Computed values

Task: estimate the r2SCAN result for a (1 0 -1)-oriented surface of monoclinic Ba2Cu2ThS5 (space group C2/m) (terminated by a half-occupied layer of Cu, with S and S beneath).
Answer: tensile surface stress averaged over directions 0.3 N/m

Task: estimate the r2SCAN result for a (10-10)-oriented surface of hexagonal ZrO (O-terminated, with Zr beneath).
Answer: tensile surface stress averaged over directions -1.1 N/m